Computed values

intermetallic Ag₅Sn (#155), +3.6% biaxial strain in the (10-10) plane by hybrid DFT (HSE06) → cell volume per atom 19.2 Å3/atom
intermetallic ScPtPdIn (#44) by DFT (PBEsol) → cell volume per atom 17.1 Å3/atom
hafnium selenide (HfSe₂) (#166), at 2 GPa by DFT-LDA → cell volume per atom 22.8 Å3/atom
Cs2ZnF5 (P4/mmm) by HSE03 → cell volume per atom 21.9 Å3/atom
LiSr₂O₆I (#148) by DFT (PBEsol) → cell volume per atom 12.4 Å3/atom
intermetallic CrCuAl (#129) by AM05 → cell volume per atom 12.1 Å3/atom
intermetallic Au₂AgZn (#123), at 12 GPa by PET-OMAD-S (machine-learned potential) → cell volume per atom 14.9 Å3/atom
yttrium zirconium scandium phosphide (Y₂ZrScP₂) (#71), -0.8% biaxial strain in the (001) plane by PET-OMAD-S (machine-learned potential) → cell volume per atom 19.9 Å3/atom
Mg₂HfS₃O (#8) by DFT (r2SCAN) → cell volume per atom 21.1 Å3/atom
GeSiC₂ (#187) by PBEsol+D3 → cell volume per atom 14.5 Å3/atom
BeZn2S3 (Imm2) by DFT (r2SCAN) → cell volume per atom 17.7 Å3/atom
Pb5SnS2Te4 (Pm), -3.6% biaxial strain in the (100) plane by PET-OMAD-S (machine-learned potential) → cell volume per atom 29.3 Å3/atom
iron silicide (Fe₂Si) (#164) by HISS (remark: doubtful) → cell volume per atom 11.9 Å3/atom
ZnMn₄S₂Te₃ (#160) by PET-OMat-S (machine-learned potential) → cell volume per atom 27.1 Å3/atom
BaMgAg2V2O8 (P-3), +1.5% uniaxial strain along [1-100] by PET-OMAD-S (machine-learned potential) → cell volume per atom 13.4 Å3/atom
B₅PAs₃Sb (#160) by DFT (r2SCAN) → cell volume per atom 14.1 Å3/atom
W3Ga (Pm-3n) by rSCAN → cell volume per atom 15.1 Å3/atom
cadmium arsenide (CdAs₂) (#98) by PET-OMAD-S (machine-learned potential) → cell volume per atom 24.8 Å3/atom
WHfS₂Se₂ (#160) by DFT-LDA → cell volume per atom 19.6 Å3/atom
lanthanum gallium selenide (LaGaSe₂) (#26) by HISS → cell volume per atom 24.8 Å3/atom
NaLi₂BrI₂ (#139), at 3 GPa by DFT (r2SCAN) → cell volume per atom 24.3 Å3/atom
Zr2SiAsTe2 (P-4m2), +2.25% biaxial strain in the (001) plane by DFT-LDA (remark: doubtful: it relaxed to a cell whose proportions differ from the given one's by over 8%) → cell volume per atom 20.5 Å3/atom
TaSiC2 (R3m) by LAK → cell volume per atom 12.5 Å3/atom
tin silicide (SnSi₂) (#156), +3.6% biaxial strain in the (0001) plane by N12 → cell volume per atom 25.3 Å3/atom